Computed values

Q: What does r2SCAN+rVV10 give for LiAgGa<sub>2</sub>Te<sub>4</sub> (space group I-4) (at 300 K)?
A: The wavenumber below which vibrational modes carry 50% of the heat current is 25 cm^-1 and the wavenumber below which vibrational modes carry 90% of the heat current is 62 cm^-1.

Task: estimate the r2SCAN result for AlSiP (space group R3m) (at 300 K).
Answer: wavenumber below which vibrational modes carry 50% of the heat current 103 cm^-1 and wavenumber below which vibrational modes carry 90% of the heat current 204 cm^-1

Q: What does r2SCAN+rVV10 give for 2H epsilon-GaSe (at 600 K)?
A: The wavenumber below which vibrational modes carry 50% of the heat current is 49 cm^-1 and the wavenumber below which vibrational modes carry 90% of the heat current is 102 cm^-1.

Q: What does r2SCAN+rVV10 give for BiAs<sub>2</sub>S<sub>4</sub> (space group P1) (at 300 K)?
A: The wavenumber below which vibrational modes carry 50% of the heat current is 23 cm^-1 and the wavenumber below which vibrational modes carry 90% of the heat current is 73 cm^-1.

Q: What does r2SCAN give for cubic Laves phase TaCr<sub>2</sub> (at 300 K)?
A: The wavenumber below which vibrational modes carry 50% of the heat current is 67 cm^-1 and the wavenumber below which vibrational modes carry 90% of the heat current is 268 cm^-1.

Task: estimate the r2SCAN+U result for monoclinic Li<sub>2</sub>MnO<sub>3</sub> (at 600 K).
Answer: wavenumber below which vibrational modes carry 50% of the heat current 125 cm^-1 and wavenumber below which vibrational modes carry 90% of the heat current 397 cm^-1

Q: What does r2SCAN give for MnSc<sub>2</sub>HfS<sub>6</sub> (space group R3) (at 600 K)?
A: The wavenumber below which vibrational modes carry 50% of the heat current is 44 cm^-1 and the wavenumber below which vibrational modes carry 90% of the heat current is 166 cm^-1.

Q: What does r2SCAN give for LiZnN (space group F-43m) (at 600 K)?
A: The wavenumber below which vibrational modes carry 50% of the heat current is 127 cm^-1 and the wavenumber below which vibrational modes carry 90% of the heat current is 380 cm^-1.

Q: What does r2SCAN give for MgZn2As2 (space group P-3m1) (at 300 K)?
A: The wavenumber below which vibrational modes carry 50% of the heat current is 51 cm^-1 and the wavenumber below which vibrational modes carry 90% of the heat current is 101 cm^-1.

Q: What does r2SCAN give for SrBi2O6 (space group P-31m) (at 600 K)?
A: The wavenumber below which vibrational modes carry 50% of the heat current is 54 cm^-1 and the wavenumber below which vibrational modes carry 90% of the heat current is 190 cm^-1.

Task: estimate the r2SCAN result for AgMgPt2O6 (space group Cmmm) (at 600 K).
Answer: wavenumber below which vibrational modes carry 50% of the heat current 81 cm^-1 and wavenumber below which vibrational modes carry 90% of the heat current 234 cm^-1

Task: estimate the r2SCAN result for CaGa<sub>2</sub>S<sub>4</sub> (space group Cccm) (at 600 K).
Answer: wavenumber below which vibrational modes carry 50% of the heat current 58 cm^-1 and wavenumber below which vibrational modes carry 90% of the heat current 167 cm^-1

Q: What does r2SCAN give for HfRuTe (space group F-43m) (at 300 K)?
A: The wavenumber below which vibrational modes carry 50% of the heat current is 77 cm^-1 and the wavenumber below which vibrational modes carry 90% of the heat current is 149 cm^-1.

Task: estimate the r2SCAN result for HfZr2Ni4Sb4 (space group I-42m) (at 300 K).
Answer: wavenumber below which vibrational modes carry 50% of the heat current 54 cm^-1 and wavenumber below which vibrational modes carry 90% of the heat current 144 cm^-1

Q: What does r2SCAN+U give for CrSbO5 (space group C2/c) (at 600 K)?
A: The wavenumber below which vibrational modes carry 50% of the heat current is 63 cm^-1 and the wavenumber below which vibrational modes carry 90% of the heat current is 182 cm^-1.

Task: estimate the r2SCAN result for alpha-GaO(OH) (space group Pnma) (at 300 K).
Answer: wavenumber below which vibrational modes carry 50% of the heat current 88 cm^-1 and wavenumber below which vibrational modes carry 90% of the heat current 251 cm^-1

Task: estimate the r2SCAN+rVV10 result for PdSiSe<sub>3</sub> (space group C2/m) (at 300 K).
Answer: wavenumber below which vibrational modes carry 50% of the heat current 57 cm^-1 and wavenumber below which vibrational modes carry 90% of the heat current 126 cm^-1

Q: What does r2SCAN give for Ni<sub>2</sub>B (space group I4/mcm) (at 300 K)?
A: The wavenumber below which vibrational modes carry 50% of the heat current is 124 cm^-1 and the wavenumber below which vibrational modes carry 90% of the heat current is 240 cm^-1.

Q: What does r2SCAN give for Sr5NbN5 (space group Pbcm) (at 600 K)?
A: The wavenumber below which vibrational modes carry 50% of the heat current is 48 cm^-1 and the wavenumber below which vibrational modes carry 90% of the heat current is 148 cm^-1.

Task: estimate the r2SCAN+U result for CoSbAsO<sub>6</sub> (space group P-31c) (at 600 K).
Answer: wavenumber below which vibrational modes carry 50% of the heat current 83 cm^-1 and wavenumber below which vibrational modes carry 90% of the heat current 268 cm^-1

Task: estimate the r2SCAN+U result for Mg<sub>3</sub>NiO<sub>4</sub> (space group Pm-3m) (at 300 K).
Answer: wavenumber below which vibrational modes carry 50% of the heat current 88 cm^-1 and wavenumber below which vibrational modes carry 90% of the heat current 334 cm^-1

Task: estimate the r2SCAN+rVV10 result for SbAsP<sub>2</sub> (space group Cm) (at 300 K).
Answer: wavenumber below which vibrational modes carry 50% of the heat current 51 cm^-1 and wavenumber below which vibrational modes carry 90% of the heat current 119 cm^-1

Q: What does r2SCAN give for BaMgAsF (space group P4/nmm) (at 300 K)?
A: The wavenumber below which vibrational modes carry 50% of the heat current is 55 cm^-1 and the wavenumber below which vibrational modes carry 90% of the heat current is 224 cm^-1.

Q: What does r2SCAN give for CaCuP<sub>4</sub>O<sub>12</sub> (space group C2/c) (at 300 K)?
A: The wavenumber below which vibrational modes carry 50% of the heat current is 47 cm^-1 and the wavenumber below which vibrational modes carry 90% of the heat current is 210 cm^-1.